## O vacancy in the vicinity of the a-HfO$_2$/a-La$_2$O$_3$ interface, site in the amorphous HfO$_2$ film, 1.2 Å off interface 2, bonds to 3 hafnium and 1 lanthanum
HISS results
remark: one site in one model; the glass itself may hold the carrier; a lower structure may be missing; the same calculation in HSE06 missed its lab check
transition level above valence band of amorphous La2O3 (+2/0): 4.54 eV

## low quartz (SiO$_2$), (Al$_{\mathrm{Si}}$–As$_{\mathrm{Si}}$) defect complex, μ$_{tot}$(q = 0) = 0 μB, μ$_{tot}$(q = -1) = 1 μB
HISS results
remark: one charge is never the lowest (negative U); such values missed their lab check
relaxation energy (charge 0, from the geometry of charge -1): 3.16 eV
Huang Rhys factor (charge 0, from the geometry of charge -1): 87
effective phonon energy (charge 0, along the 0/-1 configuration coordinate): 34 meV
relaxation energy (charge -1, from the geometry of charge 0): 2.71 eV
Huang Rhys factor (charge -1, from the geometry of charge 0): 66
effective phonon energy (charge -1, along the 0/-1 configuration coordinate): 38 meV

## diffusion of the pair of substitutional As and a vacancy on Si sites along the Σ11 (113)[1-10] symmetric tilt grain boundary in fluorite NiSi2
PBEsol results
remark: not checked against measurements
segregation energy from the same defect in bulk NiSi2 (negative if bound): -0.90 eV

## (10-10) face of GaN with one F adsorbed on each topmost Ga site and one H on each topmost N site, etch step *GaF + *NH + HF(g) → *GaF-F + *NH-H (HF splitting its H-F bond over GaF and NH), simulation cell of 0.99 nm²
r2SCAN+rVV10 results
zero-point correction to the activation barrier (from the adsorbed state): -0.09 eV
zero-point correction to the transition-state energy (relative to the separated reactants): -0.01 eV
zero-point correction to the adsorption energy before reaction: 0.08 eV
zero-point correction to the reaction energy (from the separated reactants to the product): 0.12 eV

## solid Ni(C9H21Si2)2 (C9H21Si2 has SMILES C[Si](C)(C)C=C[CH-][Si](C)(C)C), molecular crystal, space group P-1
rev-vdW-DF2 results
mean Ni-C bond length: 2.004 Å
shortest intermolecular H-H contact: 2.21 Å
shortest intermolecular C-H contact: 2.86 Å
shortest intermolecular C-C contact: 3.58 Å

## regular Si-O bond near the interface of SiO2 on relaxed Si0.25Ge0.75(001), 0.4 Å into the Si0.25Ge0.75 from interface 1, total charge 0, reaction: Si-O + H2 → Si-H + H-O
RPBE results
remark: one path at one site in one model; not checked against measurements
energy of the initial state relative to the neutral site alone and H2 in the gas: 0.42 eV
energy of the transition state relative to the neutral site alone and H2 in the gas: 2.44 eV

## one adsorbed lead atom on a dimerized Si(100)-(2×1) surface whose dimer atoms each carry a single chlorine atom
rev-vdW-DF2 results
remark: the same calculation in r2SCAN+rVV10 missed its lab check on barriers; the adatom is metastable, as it's lower once it enters or rearranges the surface
hopping diffusion barrier in the easiest direction: 0.853 eV

## cubic Mo (Im-3m), isolated 2.9 nm thick (110) slab, 13 atomic layers thick, top surface covered by an ordered fluorine overlayer at 7.1 atoms nm⁻²
RPBE on rescaled r2SCAN geometries results
remark: not checked against measurements
adsorption energy per F atom (against ½ F2, negative if bound, without zero-point energy): -3.80 eV

## hydroxylated α-Al2O3(0001), with 15.3 bridging OH per nm², after replacing 5.1 OH per nm² by Br, removal of one surface atom as AlBr3(g), 1.37 nm² cell
rev-vdW-DF2//r2SCAN+rVV10 results
remark: not checked against measurements; a rebuilt layer, which a real surface needn't reach; an upper bound
removal energy (at the easiest site found, with any ligands taken from the surface): 2.30 eV

## bimolecular gas-phase exchange GaF$_3$ + GeH$_4$ → GaHF$_2$ + GeH$_3$F
ωB97X-D3(BJ) results
Ga-H distance (new bond in the first product): 1.54 Å
Ga-H Mayer bond order (new bond in the first product): 0.97
Hirshfeld charge on the Ga in the first product: 0.68 e
Ge-F distance (new bond in the second product): 1.75 Å
Ge-F Mayer bond order (new bond in the second product): 0.92
Hirshfeld charge on the Ge in the second product: 0.41 e

## RhCl2 adsorbed on Al/Rh-terminated RhAl(110) precovered with 6.9 Al(CH3) per nm², 1.01 nm² cell
r2SCAN+rVV10//rev-vdW-DF2 results
remark: the same calculation in rev-vdW-DF2 missed its lab check on clean surfaces; an adsorbed state may be short-lived; only a state on top of the layer, and a chemisorbed one may have been missed
formation energy (against Rh(s), HCl(g) and H2(g)): 2.10 eV

## Pca2₁ Hf$_{0.5}$Zr$_{0.5}$O$_2$ with 6.25% Sn on the cation sites, (111) film, 0% biaxial strain, Hf$_{15}$Zr$_{15}$Sn$_2$O$_{64}$ SQS cell, homogeneous polarization switching via the tetragonal phase
HSE06 on r2SCAN+rVV10 geometries results
theoretical band gap (at the transition state): 5.67 eV

## bare InP (110) substrate, surface In atom (bonded to 3 P, and to N of the adsorbate; 0.1 Å below the adsorbate-free surface's top heavy atom) beside the adsorbed product of the step NH3 → NH2* + H* (NH3 dissociates at a bond to H), θ = 0.68 nm⁻²
r2SCAN+rVV10 results
remark: the product may have lower forms
shortest bond length In-P: 2.53 Å
longest bond length In-P: 2.66 Å
bond length In-N (to the adsorbate): 2.07 Å

## hexagonal La$_2$O$_3$ (P-3m1), (Hf$_{\mathrm{La}}$–V$_{\mathrm{O}}$) defect complex, charge -2, spin 3/2, on the O site with 4 La at a mean 2.39 Å, about C3v symmetry, nucleus: La with 6 O at 2.39 to 2.97 Å, with the most spin, mean of 3 alike
DD-PBE0 on HSE06 geometries results
remark: hardly checked against measurements for such a metal; the ground state is unsure; the orbital term is left out, and may be large; the isotropic part lacks core polarization
isotropic ¹³⁹La hyperfine coupling a: 60.1 MHz
axial ¹³⁹La hyperfine coupling b (A∥ = a + 2b): 5.75 MHz

## gas-phase oxidative addition Rh(EtCp) + SiH2Cl2 → RhH(SiHCl2)(EtCp)
ωB97X-D3(BJ) results
remark: a species has a lower, rearranged form; an atom bridges the metal and another atom in the product
reaction entropy at 298 K and 1 bar: -194.5 J/(mol K)
zero-point contribution to the reaction enthalpy: 5.6 kJ/mol

## hexagonal BeO (P6$_3$mc), brittle cleavage parallel to the (0001) crystallographic plane, w-structure, fracture between planes separated by 1.65 Å, exposing Be on one side and O on the opposite side
r2SCAN results
remark: on a k-mesh that may miss the band edges
theoretical band gap (at a rigid opening of 1.4 Å): 0.68 eV
theoretical band gap (at a rigid opening of 1.9 Å): 0.00 eV
theoretical band gap (at a rigid opening of 2.6 Å): 0.00 eV
theoretical band gap (at a rigid opening of 3.6 Å): 0.00 eV